Computed values

compound & space group & case & method & remark & result \\
\hline
orthorhombic Zn$_5$Rh$_6$B & Immm & - & HISS & - & density of states within about 0.4 eV of the Fermi level 0.304 states/eV per atom \\
trigonal InBaLiCl$_6$(11$\bar{2}$0) & P312 & 9.9 Å thick & HISS & - & ionization potential 8.78 eV \\
trigonal RuMo$_2$NbN$_4$ & P3m1 & neutral Nb-site vacancy, 32-atom supercell, referenced to the pure elements & SG4 & - & defect formation energy 2.89 eV \\
BaYBSe4 & P21/m & Cl substituting for Se (site 1 of 3), 1 in 16 & GGA-PBEsol & - & substitution energy -0.19 eV \\
tetragonal RhPtLaGe$_2$(100) & P4/nmm & 6.4 Å thick & GGA-PBEsol & - & density of states within about 0.2 eV of the Fermi level 0.769 states/eV per atom \\
Ra2CaSeO6 & Fm-3m & (110) surface, 5.9 Å film & GGA-PBEsol & - & electron affinity 3.08 eV \\
orthorhombic WNb$_2$TaSe$_8$ & Pmm2 & - & HSE06+D3(BJ) & - & density of states within about 0.4 eV of the Fermi level 0.402 states/eV per atom \\
La7Bi3N2 & Cmmm & - & r²SCAN & - & lattice constant a 5.166 Å; lattice constant b 26.07 Å; lattice constant c 5.006 Å; density 8.017 g/cm³; mean distance to the nearest neighbour 2.757 Å; shortest distance between two atoms 2.417 Å \\
orthorhombic Hg$_3$BeSe$_2$Te$_2$ & Pmm2 & - & r²SCAN & - & lattice constant a 4.267 Å; lattice constant b 4.319 Å; lattice constant c 12.59 Å \\
tetragonal BiIn & P4/nmm & Mn-for-In substitution, 1-in-16 replacement & HSE06 & doubtful: it relaxed to a cell whose proportions differ from the given one's by over 8% & substitution energy 0.53 eV \\
rhombohedral TiWTa$_5$C$_7$ & R3m & - & r²SCAN & - & lattice constant a 3.135 Å; lattice constant c 53.64 Å \\
tetragonal Ni$_2$PdFe$_2$Mn(110) & P4mm & 3.7 Å thick & HSE06 & - & work function 4.23 eV \\